## Au2Ge2LaY [P-6m2, hexagonal]
r2SCAN meta-GGA results
shear modulus: 42 GPa
Young's modulus: 109 GPa

## LuMgNi4Sn2 [R-3m, rhombohedral]
r2SCAN meta-GGA results
formation energy: -0.34 eV/atom

## BeNi4Si [P4/mmm, tetragonal]
r2SCAN meta-GGA results
calculated band gap: 0.00 eV

## Na2Cr2O7 [C2]
DFT (PBE) results
calculated least direct gap: 2.69 eV